DFT results

Calculations on the gas-phase dissociative electron attachment e⁻ + SnMe3I → SnMe3 + I⁻ with B2GP-PLYP-D3(BJ)//ωB97X-D3(BJ) (remark: not checked against measurements) yield an Eth (thermochemical, 0 K) of 0.20 eV.
Calculations on Nb1 Sn2 [Fddd, #70] (r2SCAN-relaxed structure, a < b < c) with r²SCAN + Boltzmann transport with a constant relaxation time (remark: this method missed its lab check on Hall coefficients for a constant mean free path; a component's sign depends on the scattering that is assumed) yield a normal Hall coefficient at 295 K (low field along a, negative for n-type conduction) of -6.83 ×10⁻¹⁰ m³/C, an ordinary RH (B ∥ b, B → 0, 295 K) of -5.64 ×10⁻¹⁰ m³/C, a low-field ordinary RH (295 K, H ∥ c) of -6.76 ×10⁻¹⁰ m³/C and an orientationally averaged weak-field ordinary Hall coefficient at 295 K of -6.41 ×10⁻¹⁰ m³/C.